Calculated properties

We ran SevenNet-0 (machine-learned potential) on Ba3Ru2O7 (No. 139) and found that its formation enthalpy is -1.94 eV/atom.
When NdCrB4 (No. 55) is calculated with PBE, the formation enthalpy is -0.53 eV/atom.